rev-vdW-DF2//r²SCAN+rVV10 run on 2×1-reconstructed Si(001), otherwise H-terminated, reaction AsH2* + H* → AsH* + H2(g) (elimination from an adsorbed fragment; the group's H leaves with the other site's H) at neighbouring atoms of two dimers in one row (Si-AsH2 and Si-H), periodic surface cell, 2.36 nm² (remark: not checked against measurements; a spin crossing wasn't calculated; its electronic state is in doubt; the saddle may be that of another motion) finished: E_act = 1.99 eV, energetic span of the reaction path, desorption included (largest rise from any state to a later one) = 2.02 eV
DFT-r2SCAN run on amorphous In-Ga-Zn oxide (In:Ga:Zn = 1:3:2), Zn atom (bonded to 3 O; 3.74 Å from the defect) at interstitial H (charge +1; as a hydroxyl; nearest metals Ga at 2.4 Å, Zn at 2.6 Å, In at 2.6 Å, Ga at 2.7 Å and Zn at 2.9 Å) (remark: such values missed their lab check; a learned potential made the glass) finished: electric quadrupole interaction constant C_Q(⁶⁷Zn) = 51.8 MHz, asymmetry parameter η of the electric field gradient tensor = 0.27
r²SCAN ΔSCF run on wurtzite GaN (P63mc), interstitial F, charge +1, atom: N with 1 F at 1.52 Å and 3 Ga at 1.96 to 2.00 Å, 1.5 Å from the defect (remark: such values missed their lab check; less sure, as charge may have moved towards the hole) finished: ΔBE(N 1s) vs. defect-free bulk = 2.54 eV, screening contribution to the N 1s binding-energy shift with respect to the pristine crystal = -0.11 eV
rev-vdW-DF2 run on the reaction CH3N* → CH2N* + H* on Mo(110) finished: C-H separation at the saddle point for the dissociating bond = 1.56 angstrom, absolute value of the transition-state imaginary frequency, frozen slab = 942 cm⁻¹, net atomic Bader charges summed over the adsorbate in the transition state = -1.02 e, ZPE correction to the forward barrier = -0.13 eV
DFT-r2SCAN run on 4H-SiC, Cl_C–Oᵢ center, lowest formation energy configuration for each q (remark: not checked against measurements) finished: (1+/0) level relative to the valence band maximum = 2.12 eV, rate of change with pressure of E_T − E_V for the (+1/0) level = 2 meV/GPa, pressure derivative of the (+1/0) level depth below the conduction-band minimum = 0 meV/GPa
DFT-HSE06 run on interstitial H near the interface of Hf₀.₅Zr₀.₅O₂/SiO₂ on Si(001), 0.3 Å into the amorphous SiO2 from interface 4, the lower (001) face of Si against SiO2, bonded to 1 O at charge +1, bonded to 1 Si at charge -1 (remark: one site in one model) finished: spin-only total magnetic moment of the supercell, charge state 0 = 1 μB, closest-neighbor bond length of the H atom, to Si, charge state 0 = 1.55 angstrom, Q(H) from IAO analysis, charge state 0 = -0.13 e, peak single-atom spin from Hirshfeld population analysis, on Si, in the 0 charge state = 0.24 μB
DFT-r2SCAN run on amorphous In-Ga oxide (In:Ga = 3:1), H atom (neighbours Ga at 1.61 Å (which has 3 O), In at 1.98 Å (5 O); nearest O at 2.70 and 2.77 Å) at an O vacancy holding two H (charge 0; as two H on metals; the missing O was bonded to 1 In and 2 Ga; nearest metals Ga at 1.8 Å, In at 2.2 Å, Ga at 2.5 Å, Ga at 2.9 Å and Ga at 3.5 Å) (remark: such values missed their lab check, which had only other elements; a learned potential made the glass) finished: C_Q(²H) = 0.072 MHz, asymmetry parameter η of the electric field gradient tensor = 0.30
r²SCAN+rVV10 run on W lattice-matched in-plane to an Mo(110) substrate, 3 ML finished: work function = 5.00 eV, nearest-neighbor distance from the first layer to substrate Mo = 2.73 angstrom, q_Bader per atom (first layer) = -0.05 e, size of the outermost atomic layer's Hirshfeld spin moment, per atom = 0.00 μB, E_d − E_F of the surface layer = 0.00 eV